First-principles data

aqueous [Fe(C7H5O2)(H2O)5]²⁺, octahedral, sextet, ligand bound by 1 carboxyl O; ligand, in any protonation state: benzoate by B3LYP-D4/C-PCM with no outer waters → Fe–O(carboxyl) distance 1.893 Å, d_min(Fe–OH2) 2.049 Å, greatest iron–oxygen bond length to an aqua ligand 2.090 Å